crystal, space group, lab value, method, result
AgNa4O6Te, C2/m, -, r²SCAN, density 4.74 g/cm3; energy above the lowest-energy combination of other phases -18 meV per atom; cohesive energy Ec 3.67 eV per atom
CrMoO4, C2/m, -, r2SCAN+U, density 5.64 g/cm3
Cs6STe2, P4_2/mnm, -, PBE, net spin moment 0.0 μ_B/atom
Sr3PbN, Pm-3m, -, r²SCAN, K0 44 GPa
AlBBaF2O3, P6_3/m, -, r²SCAN, density 4.47 g/cm3; energy above the lowest-energy combination of other phases -21 meV per atom; cohesive energy Ec 6.21 eV per atom
MgMn2TeCl4, P-3m1, -, r2SCAN+U+rVV10, maximum on-site magnetic moment 4.40 μ_B; saturation magnetization 0.00 T; energy of the lowest non-ferromagnetic order relative to the ferromagnetic state -49 meV per magnetic atom
GeHfPt, P-62m, -, r²SCAN, density 14.60 g/cm3; cohesive energy Ec 6.22 eV per atom; D(EF) 0.346 per eV per atom
NaTl2InF6, R3, -, PBE0, net spin moment 0.0 μ_B/atom
KLiTe, P4/nmm, -, G₀W₀@r2SCAN (with r2SCAN's spin-orbit coupling added), "theoretical minimum direct band gap (G0W0+SOC) 3.97 eV; theoretical ΔEg (direct minus fundamental, SOC-corrected G0W0) 0.00 eV"
Na4AgBr5, R-3m, -, r2SCAN+rVV10, density 3.96 g/cm3; energy above the lowest-energy combination of other phases 6 meV per atom
H2O10P3V, P2_1/c, -, r2SCAN+U, theoretical band gap Eg 1.7 eV
ordered Sn0.75Ge1.25O3, R3, -, r²SCAN, theoretical lowest direct bandgap 3.48 eV
F7HfPb, Pm, -, PBE, density 5.55 g/cm3; energy above the lowest-energy combination of other phases 31 meV per atom; cohesive energy Ec 4.91 eV per atom
HNaO, Amm2, "HNaO (Cmcm): density = 2.03 g/cm³, cohesive energy = 999.75 kJ/mol (enthalpy of atomisation at 298.15 K)", r2SCAN+rVV10, density 2.37 g/cm3; energy above the lowest-energy combination of other phases 40 meV per atom; cohesive energy Ec 3.54 eV per atom
CoO3Sc perovskite, -, -, PBE, net spin moment 0.0 μ_B/atom
CsFH2Na2, Immm, -, HSE06, theoretical lowest direct bandgap 4.03 eV; density 2.92 g/cm3; energy above the lowest-energy combination of other phases 27 meV per atom